Calculations on Mg2TaN3 [Cmc21] with optB86b-vdW (remark: doubtful: it includes the strain energy of another functional's geometry) yield a formation enthalpy of -1.2 eV per atom.
Calculations on titanium iridium iron germanide (TiIrFeGe) [No. 119] with AM05 (remark: doubtful: it includes the strain energy of another functional's geometry) yield a formation enthalpy of -0.6 eV per atom.
With r²SCAN+rVV10, we obtain for germanium diselenide (GeSe$_{2}$) [No. 186] (-4.5% (0001) biaxial strain, out-of-plane dimension fixed) a ⟨d$_{NN}$⟩ of 2.503 Å, a minimum first-shell distance around Se of 2.503 Å and a longest Se bond length in the first coordination shell of 2.504 Å.
With PBEsol, we obtain for Zn$_{4}$SeTe$_{3}$ [No. 123] an elastic tensor component C$_{33}$ of 104.0 GPa, an elastic tensor component C$_{44}$ of 24.83 GPa, a VRH Poisson's ratio of 0.298, a longitudinal wave velocity of the polycrystalline aggregate of 3.930 km s⁻¹, a polycrystalline shear wave velocity of 2.109 km s⁻¹ and a Θ$_{D}$ (elastic) of 251.5 K.
With HLE17, we obtain for gallium bismuth oxide (GaBiO$_{4}$) [No. 65] (at the lattice parameters of InBiO$_{4}$) a calculated E$_{gap}$ of 0.0 eV.
Calculations on tantalum gallium carbide (Ta$_{2}$GaC) [No. 160] with PET-OMat-S (machine-learned potential) yield a lowest ω$_{opt}$(Γ) (< 0 if imaginary) of 108.5 cm-1.
With r2SCAN, we obtain for vanadium monoboride (VB) [No. 62] a mass density of 5.700 g cm⁻³, a ⟨d$_{NN}$⟩ of 2.006 Å, a lattice parameter a of 5.647 Å, a unit-cell parameter b of 2.967 Å, a c-axis lattice parameter of 4.295 Å and an average of the 7 shortest interatomic distances from the V site of 2.246 Å. When VB (Cmcm) is measured, the density is 5.6 g/cm³ (specific gravity).
Calculations on magnesium hafnium oxide (Mg$_{6}$HfO$_{8}$) [No. 225] with r2SCAN yield a mass density of 4.785 g cm⁻³, a ⟨d$_{NN}$⟩ of 2.098 Å, a lattice parameter a of 8.563 Å and an average of the 6 shortest interatomic distances from the Hf site of 2.050 Å.